Simulation summary

DD-r²SCANH with spin-orbit coupling gives barium hexafluorosilicate (BaSiF6) [R-3, no. 148] a calculated band gap of 14.2 eV.